rev-vdW-DF2 predicts that Sn2HfS6 (P-3m1, no. 164) (on the lattice of HfSn2Se6) has a calculated minimum direct energy gap of 1.117 eV.